Computed values

| formula | symmetry | case | method | remark | result |
|---|---|---|---|---|---|
| cubic zirconium(III) nitride (ZrN) | #225 | Ni in an interstitial position | RPBE on r2SCAN geometries | not checked against measurements | solution energy (against bulk Ni) 5.71 eV |
| gas-phase dissociative electron attachment e⁻ + CuCp(py) → Cu(py) + Cp⁻ | - | py: pyridine | r2SCAN-D4//ωB97X-D3(BJ) | not checked against measurements | thermochemical threshold energy at 0 K 1.62 eV |
| Rh(PF₃)/RhAl(110) with mixed Al/Rh termination | - | - | rev-vdW-DF2 | this method missed its lab check | formation energy (against Rh(s), HF(g), PH3(g) and H2(g)) -2.15 eV |
| corundum (aluminium oxide) | - | Au in an interstitial position, N↑ − N↓ equivalent to 0 μB at q = +1 and 1 μB at q = 0, higher-lying local minimum at q = +1 | HISS + one-dimensional multiphonon theory with HSE06 coupling | one charge is never the lowest (negative U); from an extrapolated curve; other routes probably dominate; such values missed their lab check badly, and real capture can be far faster | direct multiphonon capture cross-section at 300 K (electron capture at charge +1) 1e-15 cm² |
| reaction MoI* + H* → Mo* + HI* on Si-terminated hexagonal MoSi2(10-11) | - | - | RPBE//rev-vdW-DF2 | - | activation barrier from the separately adsorbed reactants 2.35 eV |
| non-crystalline AlOF | - | reaction Al* + 3 F* + 2 CH4(g) → Al vacancy + AlF(CH3)2(g) + 2 HF(g) at a top Al atom (originally bonded to 4 F and 2 O), on a reconstructed surface, cell area 1.39 nm² | r2SCAN+rVV10 | this method missed its lab check on which materials etch; one site of one small amorphous model | overall reaction energy per atom removed 9.39 eV |
| bare Al(111) | - | O atom (bonded to H, and to 3 Al of the surface) of intact adsorbed OH, coverage 0.91 per nm² | r2SCAN on r2SCAN+rVV10 geometries | - | Bader charge of O (ground state) -1.68 e; Bader charge of O (with the core hole, counting its charge) -1.17 e; adsorbate's gain of Bader electrons with the core hole (which overstates the charge transfer) 0.38 |
| a-In–Ga–Zn–O with cation ratio In:Ga:Zn = 4:1:1 | - | O atom (bonded to 2 In and 1 Ga; 3.83 Å from the defect) at an O vacancy (charge +2; the missing O was bonded to 4 In; nearest metals In at 2.2 Å, In at 2.2 Å, In at 2.7 Å, In at 3.4 Å and In at 3.7 Å) | r²SCAN | such values missed their lab check; a learned potential made the glass; includes a lasting rearrangement of the glass | quadrupole coupling C_Q of ¹⁷O 6.43 MHz; field-gradient asymmetry η 0.69 |
| a free-standing (011) film of 8 cation layers cut from polar orthorhombic (Pca21) ZrO2 | - | polar axis c, with 1 × (Cl⁻ added on the positive face and H⁺ added on the negative face) per 38 Å² cell | HSE06 on r2SCAN+rVV10 geometries | not checked against measurements; sensitive to the arrangement of H; the k-mesh can miss a band edge | electron affinity (from the bulk band edge, polarization's positive face) 4.05 eV; electron affinity (from the bulk band edge, polarization's negative face) 1.26 eV |
| near-interface Si dangling bond with two Si and one O back-bonds at SiO₂ on Si-strained Si₀.₇₅Ge₀.₂₅(001) | - | 0.7 Å into the Si0.75Ge0.25 from interface 2, total charge 0, reaction: Si• + HF → Si-F + H | RPBE | one path at one site in one model; the released atom ends up bonded, not free; not checked against measurements | energy of the initial state relative to the neutral dangling bond alone and HF in the gas 0.84 eV; energy of the transition state relative to the neutral dangling bond alone and HF in the gas 1.52 eV; energy of the final state relative to the neutral dangling bond alone and HF in the gas 0.01 eV; reaction energy from separated reactants to separated products 0.64 eV |
| the aqueous equilibrium [Si(OH)3(H2O)2]⁺ ⇌ [Si(OH)4] + H2O + H⁺ | - | - | r2SCAN-D4/SMD//B3LYP-D4 with 12 explicit outer waters | the same calculation in ωB97M-V/SMD missed its lab check; the method's mean absolute error on like measurements is 2.6 log units | pKa at 25 °C -7.6 |
| SiH2Cl2 adsorbed on bare α-MoO3(010) | - | coverage 0.77 per nm², intact | r2SCAN+rVV10 | at best metastable, as a reacted form is lower in r2SCAN+rVV10 | net Bader charge on the adsorbate 0.04 e; vacuum level shift on adsorption -0.30 eV |
| OH/NH-terminated β-Si₃N₄(0001) (6.0 OH/nm², 6.0 NH/nm²) | - | etch step (*N)2(*NH)Si(OH) + H2O(g) → (*N)2Si(OH)2···*NH2 (H2O adding across the Si-N back bond (to *NH), with a neighbouring group of the surface as the proton's relay), 1.50 nm² surface cell | HSE06-D3(BJ)//r2SCAN+rVV10 with a CCSD(T) cluster correction | r2SCAN+rVV10 missed its lab check on barriers; the surface is metastable, as it has a lower form | activation barrier (from the adsorbed state) 1.99 eV; transition-state energy (relative to the separated reactants) 1.44 eV; reverse barrier 0.40 eV |
| fluorinated monoclinic HfO₂(1̄11) with a surface F density of 18.3 × 10¹⁴ cm⁻² | - | C atom (bonded to H and 2 C; one of 3 alike) of intact adsorbed pyridine, surface concentration Γ = 0.76 nm⁻² | r2SCAN ΔSCF on r2SCAN+rVV10 geometries | not checked against measurements; the surface is metastable, as it has a lower form; a bond of the surface opens | core-level C 1s binding-energy shift (relative to C bonded to H and 2 C in gaseous pyridine, 1.39 and 1.39 Å from its heavy neighbours) 0.70 eV; initial-state part of the C 1s shift (relative to C bonded to H and 2 C in gaseous pyridine, 1.39 and 1.39 Å from its heavy neighbours) 1.72 eV; final-state (screening) part of the C 1s shift (relative to C bonded to H and 2 C in gaseous pyridine, 1.39 and 1.39 Å from its heavy neighbours) -1.02 eV |
| a-In–Ga–Zn–O with cation ratio In:Ga:Zn = 3:1:1 | - | O atom (bonded to 3 In and 1 Zn; 3.29 Å from the defect) at an O vacancy holding one H (charge +1; as H on metal; the missing O was bonded to 3 In and 1 Ga; nearest metals Ga at 1.7 Å, In at 2.3 Å, In at 2.6 Å, In at 2.7 Å and In at 3.3 Å) | LAK on r2SCAN geometries | such values missed their lab check; a learned potential made the glass; the sign means little, as η is near 1 | quadrupole coupling C_Q of ¹⁷O -2.57 MHz |
| zinc-blende gallium monophosphide | - | substitutional O impurity at the P site, charge 0, spin 1/2, about C3v symmetry, nucleus: P with 4 Ga at 2.35 to 2.36 Å, 2.36 Å from the atom with the most spin, mean of 3 alike | DD-PBE0 on HSE06 geometries | the isotropic part lacks core polarization | isotropic ³¹P hyperfine coupling a 69.7 MHz; axial ³¹P hyperfine coupling b (A∥ = a + 2b) 13.0 MHz |